DFT results

LDA gives monoclinic Ni3Cu3Sn2 in Pm an average DOS within approximately ±0.2 eV of the Fermi level of 0.486 states/eV per atom.
rigid-ion Morse (force field) gives orthorhombic MgZnO2 in Pmc2_1 (under uniaxial strain of -1% in the [100] direction) a lowest zone-center optical phonon frequency (negative if imaginary) of 93.37 cm⁻¹.